r²SCAN+U run on ZnFe(PO4)2 (P21/m) finished: magnetic moment = 0.33 μB per atom
r²SCAN run on BaSr3Au2 (C2/m) finished: magnetic moment = 0.03 μB per atom
r²SCAN+rVV10 run on C15H16N5O3 (P-1) finished: magnetic moment = 0.00 μB per atom
r²SCAN+rVV10 run on monoclinic Rb2Np2ZrS6 (C2/m) finished: magnetic moment = 0.73 μB per atom